{"formula": "In2Ni9Ta", "sg": "P4/mmm", "xc": "r²SCAN", "field gradient Vzz (Ta) [×10²¹ V/m²]": 2.84, "field gradient's asymmetry (Ta)": 0.00, "quadrupole coupling size (Ta) [MHz]": 218, "highest NQR line (Ta) [MHz]": 46.7, "field gradient Vzz (In) [×10²¹ V/m²]": 0.56, "field gradient's asymmetry (In)": 0.00}
{"formula": "Sc5CoAu4", "sg": "P4/mmm", "xc": "r²SCAN", "field gradient Vzz (Co) [×10²¹ V/m²]": 1.41, "field gradient's asymmetry (Co)": 0.00, "quadrupole coupling size (Co) [MHz]": 14.3, "highest NQR line (Co) [MHz]": 3.07}
{"formula": "ZnAgCu2", "sg": "Cmcm", "xc": "r²SCAN", "field gradient Vzz (Cu) [×10²¹ V/m²]": 0.91, "field gradient's asymmetry (Cu)": 0.60, "quadrupole coupling size (Cu) [MHz]": 4.84, "highest NQR line (Cu) [MHz]": 2.56, "field gradient Vzz (Ag) [×10²¹ V/m²]": -1.87, "field gradient's asymmetry (Ag)": 0.21}
{"formula": "Ga3Pd2RhHf3", "sg": "P-6", "xc": "r²SCAN", "field gradient Vzz (Ga) [×10²¹ V/m²]": 4.30, "field gradient's asymmetry (Ga)": 0.72, "quadrupole coupling size (Ga) [MHz]": 17.8, "highest NQR line (Ga) [MHz]": 9.62}
{"formula": "Cs2Mn3InF12", "sg": "R-3m", "xc": "r2SCAN+U", "field gradient Vzz (Cs) [×10²¹ V/m²]": 0.00, "field gradient Vzz (Mn) [×10²¹ V/m²]": -0.83, "field gradient's asymmetry (Mn)": 0.69, "quadrupole coupling size (Mn) [MHz]": 6.59, "highest NQR line (Mn) [MHz]": 1.83, "field gradient Vzz (In) [×10²¹ V/m²]": 3.74}
{"formula": "Mg6ZnSn", "sg": "Amm2", "xc": "r²SCAN", "field gradient Vzz (Zn) [×10²¹ V/m²]": 2.55, "field gradient's asymmetry (Zn)": 0.16, "quadrupole coupling size (Zn) [MHz]": 7.53, "highest NQR line (Zn) [MHz]": 2.25, "field gradient Vzz (Sn) [×10²¹ V/m²]": 4.60, "field gradient's asymmetry (Sn)": 0.42}
{"formula": "GaV4C2As", "sg": "P-6m2", "xc": "r²SCAN", "field gradient Vzz (As) [×10²¹ V/m²]": -10.9, "field gradient's asymmetry (As)": 0.00, "quadrupole coupling size (As) [MHz]": 82.0, "highest NQR line (As) [MHz]": 41.0}
{"formula": "In3Y5", "sg": "P63/mcm", "xc": "r²SCAN", "field gradient Vzz (In) [×10²¹ V/m²]": 15.5, "field gradient's asymmetry (In)": 0.22, "quadrupole coupling size (In) [MHz]": 289, "highest NQR line (In) [MHz]": 48.0}
{"formula": "Nb2TaTi4", "sg": "P-1", "xc": "r²SCAN", "field gradient Vzz (Ta) [×10²¹ V/m²]": 4.23, "field gradient's asymmetry (Ta)": 0.72, "quadrupole coupling size (Ta) [MHz]": 325, "highest NQR line (Ta) [MHz]": 65.7, "field gradient Vzz (Nb) [×10²¹ V/m²]": -3.90, "field gradient's asymmetry (Nb)": 0.52}
{"formula": "CuZrGeAs", "sg": "P4/nmm", "xc": "r²SCAN", "field gradient Vzz (Zr) [×10²¹ V/m²]": -0.11, "field gradient's asymmetry (Zr)": 0.00, "quadrupole coupling size (Zr) [MHz]": 0.466, "highest NQR line (Zr) [MHz]": 0.140, "field gradient Vzz (Cu) [×10²¹ V/m²]": 0.77, "field gradient's asymmetry (Cu)": 0.00}
{"formula": "Nb2Ti2Zr", "sg": "P2/c", "xc": "r²SCAN", "field gradient Vzz (Zr) [×10²¹ V/m²]": 7.16, "field gradient's asymmetry (Zr)": 0.47, "quadrupole coupling size (Zr) [MHz]": 30.5, "highest NQR line (Zr) [MHz]": 8.78, "field gradient Vzz (Ti) [×10²¹ V/m²]": 2.43, "field gradient's asymmetry (Ti)": 0.13}
{"formula": "NiCl2·6H2O", "sg": "C2/m", "xc": "r2SCAN+U+rVV10", "field gradient Vzz (Ni) [×10²¹ V/m²]": 3.57, "field gradient's asymmetry (Ni)": 0.04, "quadrupole coupling size (Ni) [MHz]": 14.0, "highest NQR line (Ni) [MHz]": 6.99, "field gradient Vzz (Cl) [×10²¹ V/m²]": 6.37, "field gradient's asymmetry (Cl)": 0.01}
{"formula": "Ru2PuYb", "sg": "R-3m", "xc": "r²SCAN", "field gradient Vzz (Ru) [×10²¹ V/m²]": 14.2, "field gradient's asymmetry (Ru)": 0.00, "quadrupole coupling size (Ru) [MHz]": 158, "highest NQR line (Ru) [MHz]": 47.4}
{"formula": "CaY2Mg5", "sg": "I4/mmm", "xc": "r²SCAN", "field gradient Vzz (Ca) [×10²¹ V/m²]": -0.83, "field gradient's asymmetry (Ca)": 0.00, "quadrupole coupling size (Ca) [MHz]": 0.820, "highest NQR line (Ca) [MHz]": 0.176, "field gradient Vzz (Y) [×10²¹ V/m²]": 1.38, "field gradient's asymmetry (Y)": 0.00}
{"formula": "Ru2Ba3O7", "sg": "I4/mmm", "xc": "r²SCAN", "field gradient Vzz (Ru) [×10²¹ V/m²]": -2.36, "field gradient's asymmetry (Ru)": 0.00, "quadrupole coupling size (Ru) [MHz]": 26.3, "highest NQR line (Ru) [MHz]": 7.88}
{"formula": "Al3AcEuO7", "sg": "P21", "xc": "r²SCAN", "field gradient Vzz (Eu) [×10²¹ V/m²]": -15.5, "field gradient's asymmetry (Eu)": 0.59, "quadrupole coupling size (Eu) [MHz]": 338, "highest NQR line (Eu) [MHz]": 95.7, "field gradient Vzz (Ac) [×10²¹ V/m²]": -35.8, "field gradient's asymmetry (Ac)": 0.18}